Computed values

harmonic transition-state theory on optB88-vdW//rev-vdW-DF2 gives the decomposition of surface-bound CFC(O)O to surface-bound CC(O)O and fluorine adatom on Ru(0001) (remark: the same calculation in rev-vdW-DF2 missed its lab check on barriers) a log10 of the forward rate constant in s⁻¹ (200 °C) of 10.1, a log10 of the forward rate constant in s⁻¹ (300 °C) of 10.7, a log10 of the forward rate constant in s⁻¹ (400 °C) of 11.0 and a log10 of the backward rate constant in s⁻¹ (300 °C, per site at unit coverages) of 1.6.
harmonic transition-state theory on optB88-vdW//rev-vdW-DF2 gives the reaction Mo((CH3)3CN)2(N(CH3)2)2* + H* → Mo((CH3)3CN)2(N(CH3)2)* + HN(CH3)2* on Mo(110) precovered with 9.1 H per nm² (1.75 nm² cell) (remark: the same calculation in rev-vdW-DF2 missed its lab check on clean surfaces' barriers; the barrier may be too low, as DFT didn't follow the whole path; DFT didn't follow the whole path; may be too fast, as any rise to the separated fragments isn't counted) a log10 of the forward rate constant in s⁻¹ (200 °C, per site at unit coverages) of -1.3, a log10 of the forward rate constant in s⁻¹ (300 °C, per site at unit coverages) of 1.3 and a log10 of the forward rate constant in s⁻¹ (400 °C, per site at unit coverages) of 3.2.
harmonic transition-state theory on RPBE//rev-vdW-DF2 gives the decomposition of surface-bound IrF2 to surface-bound IrF and fluorine adatom on Ir(111) a log10 of the forward rate constant in s⁻¹ (200 °C) of 9.9, a log10 of the forward rate constant in s⁻¹ (300 °C) of 10.3, a log10 of the forward rate constant in s⁻¹ (400 °C) of 10.6 and a log10 of the backward rate constant in s⁻¹ (300 °C, per site at unit coverages) of 8.3.
harmonic transition-state theory on optB88-vdW//rev-vdW-DF2 predicts that the reaction Rh(acac)(CO)2* → Rh(acac)(CO)* + CO* on Rh(111) precovered with 6.4 CH3 per nm² (1.57 nm² cell, acac: acetylacetonate) (remark: the same calculation in rev-vdW-DF2 missed its lab check on clean surfaces' barriers; may be too fast, as any rise to the separated fragments isn't counted) has a log10 of the forward rate constant in s⁻¹ (200 °C) of 11.3, a log10 of the forward rate constant in s⁻¹ (300 °C) of 11.6, a log10 of the forward rate constant in s⁻¹ (400 °C) of 11.7 and a log10 of the reaction probability per collision from the gas (300 °C, if the layer doesn't block it) of 0.0.
harmonic transition-state theory on r2SCAN+rVV10//rev-vdW-DF2 gives the reaction Mo(N(CH3)2)* → Mo(CH3NCH2)* + H* on Si-terminated hexagonal MoSi2(10-11) (remark: the same calculation in rev-vdW-DF2 missed its lab check on barriers; the surface itself rearranges; the barrier may be too low, as DFT didn't follow the whole path) a log10 of the forward rate constant in s⁻¹ (200 °C) of 5.5, a log10 of the forward rate constant in s⁻¹ (300 °C) of 6.7, a log10 of the forward rate constant in s⁻¹ (400 °C) of 7.6 and a log10 of the backward rate constant in s⁻¹ (300 °C, per site at unit coverages) of 7.0.
harmonic transition-state theory on RPBE//rev-vdW-DF2 gives the reaction Si2Cl6* → 2 SiCl3* on Si-terminated C49-TiSi2(021) (axes a < c < b) (remark: only an estimate, as no saddle converged; further bonds break past the saddle; the reactant is unbound in this method, so this means little) a log10 of the forward rate constant in s⁻¹ (200 °C) of -2.2, a log10 of the forward rate constant in s⁻¹ (300 °C) of 0.3 and a log10 of the forward rate constant in s⁻¹ (400 °C) of 2.0.
harmonic transition-state theory on r2SCAN+rVV10//rev-vdW-DF2 gives the reaction between AlI3 and Ni(tmeda)Cl2 giving AlClI3 and Ni(tmeda)Cl on the Al/Ni-terminated (110) facet of NiAl (all species adsorbed) (tmeda: tetramethylethylenediamine) (remark: the same calculation in rev-vdW-DF2 missed its lab check on barriers; the saddle is mainly another motion than the bond's breaking; further bonds break past the saddle) a log10 of the forward rate constant in s⁻¹ (200 °C, per site at unit coverages) of 13.0, a log10 of the forward rate constant in s⁻¹ (300 °C, per site at unit coverages) of 13.1 and a log10 of the forward rate constant in s⁻¹ (400 °C, per site at unit coverages) of 13.1.